{"compound": "SnTeS4", "space_group": "P2/m", "method": "HSE06+D3", "volume [Å³ per atom]": 24.2}
{"compound": "Ru4YAs12", "space_group": "Im-3", "method": "PBEsol", "volume [Å³ per atom]": 17.9}